{"compound": "HfLaSbO6", "space_group": "P312, no. 149", "method": "r2SCAN", "electronic permittivity by r2SCAN": 3.81}
{"compound": "Sn2Te5(100) slab", "space_group": "C2/m, no. 12", "method": "r2SCAN", "ionization energy [eV]": 4.80}
{"compound": "Mg2Te3O8", "space_group": "C2/c, no. 15", "method": "HSE06", "lattice thermal conductivity in its best direction at 300 K by the Boltzmann equation in HSE06 [W/(m K)]": 3.40}
{"compound": "ScGaO3", "space_group": "R-3", "method": "DD-RSH-CAM with spin-orbit coupling", "calculated excess of the least direct gap over the band gap by DD-RSH-CAM [eV]": 0.09}
{"compound": "TiBi2O5", "space_group": "Cmc21, no. 36", "system": "temperature: 300", "method": "HSE06", "lattice thermal conductivity along c at 300 K by the Boltzmann equation in HSE06 [W/(m K)]": 1.89}
{"compound": "RuSc2Ge2", "space_group": "P4/mbm, no. 127", "method": "r2SCAN", "net moment [μB/atom]": 0.00}
{"compound": "TiMnLiO4", "space_group": "P4322, no. 95", "method": "r2SCAN", "bulk modulus [GPa]": 124}
{"compound": "Ni5Na4O10", "space_group": "P-1, no. 2", "method": "r2SCAN+U", "remark": "the magnetic order is undecided", "largest atomic moment [μB]": 1.66, "magnetisation [T]": 0.00, "lead of parallel spins over the best other order [meV per magnetic atom]": -4}
{"compound": "MgB2O4", "space_group": "C2/c", "method": "LDA", "electronic permittivity": 3.01, "lowest optical vibration at Γ [cm⁻¹]": 233, "highest vibration at Γ, with the longitudinal shift [cm⁻¹]": 1297, "total width of the hyperbolic ranges [cm⁻¹]": 528, "lowest polar vibration [cm⁻¹]": 279}
{"compound": "double perovskite MoZnBa2O6", "method": "r2SCAN+rVV10", "shear modulus [GPa]": 67, "Young's modulus [GPa]": 175}
{"compound": "Ti2Pd3", "space_group": "Cmcm", "method": "r2SCAN", "bulk modulus [GPa]": 171}
{"compound": "ThGaSbO6(11-20) slab", "space_group": "P312, no. 149", "method": "r2SCAN", "surface energy [J/m2]": 1.38}
{"compound": "SbAsS3(103) slab", "space_group": "Pnma, no. 62", "method": "r2SCAN+rVV10", "surface energy [J/m2]": 0.24}
{"compound": "Tm2MgTiO6", "space_group": "P21/c", "method": "r2SCAN+rVV10", "bulk modulus [GPa]": 190}
{"compound": "FeB-type TiSi", "space_group": "Pnma, no. 62", "method": "G0W0 from r2SCAN", "lifetime of electrons at 2 eV by G0W0 [fs]": 6.1, "inelastic mean free path of electrons at 2 eV by G0W0 [nm]": 1.1, "inelastic mean free path of electrons at 5 eV by G0W0 [nm]": 0.5, "lifetime of holes at 2 eV by G0W0 [fs]": 7.6, "inelastic mean free path of holes at 2 eV by G0W0 [nm]": 2.14}
{"compound": "ordered Ga0.75Al0.25N", "space_group": "Cm, no. 8", "method": "r2SCAN", "energy of formation [eV/atom]": -0.88}
{"compound": "PdAgNaSe2", "space_group": "Cmc21, no. 36", "method": "r2SCAN", "net moment [μB/atom]": 0.00}
{"compound": "rock-salt BaTe", "system": "wavelength: 248, thickness: 2000, diameter: 80, bias: 5, gap: HSE06, bands: semilocal, electron mobility: 30, permittivity: 13", "method": "a device simulation on DFT inputs", "remark": "with an input set by hand", "mobility of electrons in the photodiode [cm²/(V s)]": 30.0}
{"compound": "Zn4TeSe2S", "space_group": "I-42m", "system": "(001) surface", "method": "r2SCAN", "surface energy [J/m2]": 0.56}
{"compound": "V2C", "space_group": "P-3m1, no. 164", "method": "Meep, on r2SCAN+D4", "wire-grid extinction ratio at 248 nm [dB]": 25.4, "wire-grid transmittance at 248 nm [%]": 48}
{"compound": "Ga2GeSe", "space_group": "I-42d, no. 122", "method": "HSE06", "lattice thermal conductivity in its best direction at 300 K by the Boltzmann equation in HSE06 [W/(m K)]": 9.14}
{"compound": "SrMg2N2", "space_group": "P-3m1", "method": "Boltzmann equation in the hybrid HSE06", "share of the lattice thermal conductivity that is tunnelling between modes at 300 K by the Boltzmann equation in HSE06 [%]": 1.82, "ratio of the lattice thermal conductivity in HSE06 at 300 K in the best direction to that in the worst": 1.51, "lattice thermal conductivity in HSE06 at 300 K in the worst direction [W/(m K)]": 8.01, "mean width of the phonons, as a share of their frequency, in HSE06 at 300 K [%]": 1.7, "mean lattice thermal conductivity at 300 K by the Boltzmann equation in HSE06 [W/(m K)]": 10.75}
{"compound": "orthorhombic InS", "system": "species: S", "method": "HSE06+D3", "energy to give off solid S [eV per S atom]": 1.32, "mass that the first step gives off as S [%]": 21.8}
{"compound": "Fe4Zr3Si4", "space_group": "Immm, no. 71", "method": "r2SCAN", "net moment [μB/atom]": 0.00}
{"compound": "AlPtLu", "space_group": "Pnma, no. 62", "method": "r2SCAN", "shear modulus [GPa]": 44, "Young's modulus [GPa]": 118}
{"compound": "scheelite-type MoSrO4", "space_group": "I41/a, no. 88", "method": "Boltzmann equation in the hybrid HSE06", "share of the lattice thermal conductivity that is tunnelling between modes at 300 K by the Boltzmann equation in HSE06 [%]": 9.43, "ratio of the best direction's lattice thermal conductivity to the worst's at 300 K by the Boltzmann equation in HSE06": 1.16, "lattice thermal conductivity in its worst direction at 300 K by the Boltzmann equation in HSE06 [W/(m K)]": 2.75, "mean width of the phonons, as a share of their frequency, at 300 K by the Boltzmann equation in HSE06 [%]": 2.26, "mean lattice thermal conductivity in HSE06 at 300 K [W/(m K)]": 3.04, "measured": "thermal conductivity = 0.04 W/(cm K) (scheelite, single crystal, along a)"}
{"compound": "ThRu2Ge2", "space_group": "I4/mmm", "system": "(116) surface", "method": "r2SCAN+rVV10", "surface energy [J/m2]": 1.83}
{"compound": "PdTbSb2", "space_group": "P4/nmm, no. 129", "method": "r2SCAN", "energy of formation [eV/atom]": -0.89}
{"compound": "Cr2Ta2C3(31-1) slab", "space_group": "C2/m, no. 12", "method": "r2SCAN", "surface energy [J/m2]": 1.95}
{"compound": "ordered Mg0.75Hg0.25O", "space_group": "Pmn21, no. 31", "method": "HSE06", "calculated least direct gap [eV]": 2.68}
{"compound": "monoclinic W2GdKO8", "method": "HSE06, on the structure from r2SCAN+U", "electronic permittivity": 3.88}
{"compound": "Sc5ZrC4", "space_group": "C2/m", "method": "r2SCAN", "largest atomic moment [μB]": 0.09, "magnetisation [T]": 0.08, "size of the spin polarisation at Fermi level [%]": 33}